DFT results

1. As₂K₂NaTl in Ibam: r2SCAN+rVV10 quadrupole coupling size (As) 150 MHz, highest NQR line (As) 75.0 MHz
2. Ba₂MgO₆Pu in Fm3̄m: r2SCAN+U quadrupole coupling size (Mg) 0.069 MHz, highest NQR line (Mg) 0.021 MHz, field gradient Vzz (O) 3.37 ×10²¹ V/m², field gradient's asymmetry (O) 0.52, quadrupole coupling size (O) 2.09 MHz, highest NQR line (O) 0.597 MHz
3. As₃InIr₄La₂ in P4̄m2: r²SCAN quadrupole coupling size (In) 292 MHz, highest NQR line (In) 48.6 MHz
4. Cl₆CsNpV in P312: r2SCAN+U quadrupole coupling size (V) 0.461 MHz, highest NQR line (V) 0.099 MHz, field gradient Vzz (Cl) -5.16 ×10²¹ V/m², field gradient's asymmetry (Cl) 0.91, quadrupole coupling size (Cl) 10.2 MHz, highest NQR line (Cl) 5.76 MHz
5. Bi₂CuS₅Ti in Cmc2₁: r2SCAN+rVV10 quadrupole coupling size (Ti) 8.90 MHz, highest NQR line (Ti) 1.87 MHz
6. AsTeTh in P4/nmm: r2SCAN+rVV10 quadrupole coupling size (As) 147 MHz, highest NQR line (As) 73.3 MHz, field gradient Vzz (Te) -6.69 ×10²¹ V/m², field gradient's asymmetry (Te) 0.00
7. AgFeZn₂ in P4/mmm: r²SCAN quadrupole coupling size (Zn) 3.42 MHz, highest NQR line (Zn) 1.03 MHz
8. Sc4ZnGa in C2/m: r²SCAN quadrupole coupling size (Ga) 11.2 MHz, highest NQR line (Ga) 5.68 MHz
9. Cr₃Nb₂Si in R3̄m: r²SCAN quadrupole coupling size (Cr) 17.6 MHz, highest NQR line (Cr) 10.0 MHz, field gradient Vzz (Si) -3.27 ×10²¹ V/m², field gradient's asymmetry (Si) 0.00
10. Ce₂MgNi₂ in P4/mbm: r²SCAN quadrupole coupling size (Ni) 18.4 MHz, highest NQR line (Ni) 9.45 MHz
11. LiPbLaCl6 in P-31c: r2SCAN+rVV10 quadrupole coupling size (Cl) 11.1 MHz, highest NQR line (Cl) 5.96 MHz
12. BrSeTe in Cmcm: r2SCAN+rVV10 quadrupole coupling size (Br) 210 MHz, highest NQR line (Br) 108 MHz
13. SrMgInGe2 in I-4m2: r²SCAN quadrupole coupling size (Mg) 1.05 MHz, highest NQR line (Mg) 0.315 MHz, field gradient Vzz (In) 3.48 ×10²¹ V/m², field gradient's asymmetry (In) 0.00, quadrupole coupling size (In) 64.9 MHz, highest NQR line (In) 10.8 MHz
14. CrB-type NbB in Cmcm: r²SCAN quadrupole coupling size (B) 0.268 MHz, highest NQR line (B) 0.154 MHz
15. Al₃La₂Pt₄Zn in P4̄m2: r²SCAN quadrupole coupling size (Zn) 9.15 MHz, highest NQR line (Zn) 2.75 MHz
16. K₂Mo₂O₅(C₂O₄)₂·2H₂O in P2₁/c: r2SCAN+U+rVV10 quadrupole coupling size (Mo) 5.11 MHz, highest NQR line (Mo) 1.39 MHz